| Crystal | System | Theory | Remark | Initial-state In 1s binding-energy shift (relative to its element's mean in the defect-free film) [eV] | Initial-state In 1s binding-energy shift (relative to the same atom without the defect) [eV] |
|---|---|---|---|---|---|
| a-InGaZnO4 (cooling rate 270 K/ps) | In atom (bonded to 6 O; 2.67 Å from the defect) at an O vacancy holding two H (charge 0; as two H on metals; the missing O was bonded to 2 In, 1 Ga and 1 Zn; nearest metals Ga at 1.8 Å, In at 2.2 Å, In at 2.3 Å, Zn at 2.3 Å and In at 3.6 Å) | r²SCAN | not checked against measurements; a learned potential made the glass; with the core hole its sign may differ | 0.05 | 0.06 |